Computed values

Crystal & Symmetry & System & Functional & Remark & Result \\
\hline
TiCoPtGa & No. 119 & - & PET-OMat-S (machine-learned potential) & - & bulk modulus B$_{0}$ 181 GPa \\
Ba$_{3}$Ge$_{4}$ & No. 71 & - & HISS & - & calculated band gap 0.0 eV \\
Ni$_{2}$Ag$_{2}$In$_{5}$Bi & No. 156 & - & DFT-HSE06 & - & near-Fermi-level density of states (DOS, window half-width ≈ 0.2 eV) 0.383 states/eV per atom \\
(11-20) CoAg$_{2}$Cu surface & No. 160 & 8.1 Å film & DFT-r2SCAN & - & magnetic moment per atom 0.5 Bohr magnetons per atom \\
(110) TiNbSi$_{4}$ surface & No. 22 & 6.2 Å film & DFT-PBEsol & - & calculated band gap 0.0 eV \\
Nb3W4 & R-3m & - & PET-MAD-S 1.6 (machine-learned potential) & - & enthalpy of formation -0.1 eV atom⁻¹ \\
CdSnZn2Te4 & C2/m & (100) surface, 13.7 Å film & DFT-r2SCAN & - & near-Fermi-level density of states (DOS, window half-width ≈ 0.2 eV) 0.148 states/eV per atom \\
(100) Ta$_{10}$W surface & No. 12 & 17.5 Å film & DFT-HSE06 & doubtful: it includes the strain energy of another functional's geometry & surface energy 2.9 J/m2 \\
ordered InP$_{0.875}$As$_{0.125}$ & No. 38 & - & revTPSS & - & calculated largest E$_{g}$ near the Fermi energy 0.557 eV; calculated energy gap between occupied and unoccupied states 0.557 eV \\
YbGd2In3 & P-3m1 & - & DFT-PBEsol & - & V/N 26 Å³ per atom \\
(100) mercury sulfide surface & No. 59 & 8.4 Å film & sX-LDA & - & CBM depth below vacuum 5.0 eV \\
In$_{5}$Ga$_{2}$AsSb$_{6}$ & No. 8 & Al$_{Ga}$ center (next to 1 As and 3 Sb), 1 in 6 & PBE0 & - & calculated largest E$_{g}$ near the Fermi energy 0.327 eV; calculated energy gap between occupied and unoccupied states 0.327 eV \\
In$_{2}$S$_{2}$Se & No. 166 & sheet, 1 layer & r²SCAN+D3(BJ) & - & cleavage energy 0.3 J/m2 \\
YCuW2O8 & P-1 & - & DFT-PBEsol & - & median photon energy hν for optical transitions 5.945 eV \\
VMoSn$_{3}$Te$_{10}$ & No. 8 & - & DFT (LDA) & - & calculated band gap 0.0 eV \\
(100) VNbO$_{4}$ surface & No. 35 & 9.9 Å film & GAM & - & magnetic moment per atom 0.3 Bohr magnetons per atom \\
Ti$_{2}$Rh$_{2}$CoCuAl$_{2}$ & No. 115 & Ni$_{Co}$ center, 1 in 4 & MACE-MPA-0 (machine-learned potential) & - & energy of substitution 0.0 eV \\
YLuO$_{3}$ & No. 148 & - & DFT-HSE06 & - & calculated smallest direct gap 6.066 eV \\
τ-manganese aluminum & No. 123 & Co$_{Mn}$ center, 1 in 16 & BEEF-vdW & doubtful & total spin moment per cell 36.08 μB \\
ordered SnS$_{0.5}$Se$_{1.5}$ & No. 31 & sheet, 2 layers & DFT (LDA) & doubtful & CBM depth below vacuum 5.3 eV \\
(100) MgHfBi surface & No. 129 & 10.8 Å film & r²SCAN+SOC & - & workfunction 4.0 eV \\
(11-20) TaVB$_{4}$ surface & No. 191 & 9.1 Å film & optPBE-vdW & doubtful: it includes the strain energy of another functional's geometry & surface energy 2.8 J/m2 \\
CaBi2O6 & P-31m & neutral He interstitial, 27-atom cell & DFT-PBEsol & - & calculated largest E$_{g}$ near the Fermi energy 1.182 eV; calculated energy gap between occupied and unoccupied states 1.182 eV \\
Mg14InBi & P4/mmm & neutral Mg vacancy (site 5 of 5), 32-atom cell & DFT-r2SCAN & - & average outward displacement of the defect's nearest neighbors -0.030 Å; maximum host-atom displacement 0.079 Å \\